crystal & case & functional & Br 4p character of the excess-electron orbital in the fragmented anion [%] & C 2p character of the excess-electron orbital in the fragmented anion [%] & excess-electron orbital RMS radius, dissociated anion [Å] \\
\hline
gaseous CHF2Br & name: bromodifluoromethane & ωB97M-V//ωB97X-D3(BJ) & 90 & 6 & 1.7 \\